S diffusion in bulk Rh by DFT-PBEsol (remark: the same calculation in r2SCAN missed its lab check) => sum of migration energy and any defect formation energy 2.51 eV
N on O's site near the interface of SiO2 on Si(001), 0.3 Å into the Si from interface 2, at a site bonded to 2 Si by TASK (remark: one site in one model; includes a wider rearrangement of the stack; its depth differs with its charge; the same calculation in HSE06 missed its lab check) => effective Hubbard correlation energy U of the defect at charge 0 0.80 eV